gaseous ReOF2⁺, triplet, cation of: difluorooxorhenium by ωB97X-D3(BJ) (remark: a ground state's spin is unsure) → harmonic wavenumber (mode 1 of 6 in ascending order) 137 cm-1, harmonic wavenumber (mode 2 of 6 in ascending order) 178 cm-1, harmonic wavenumber (mode 3 of 6 in ascending order) 211 cm-1, harmonic wavenumber (mode 4 of 6 in ascending order) 777 cm-1, harmonic wavenumber (mode 5 of 6 in ascending order) 783 cm-1, harmonic wavenumber (mode 6 of 6 in ascending order) 1166 cm-1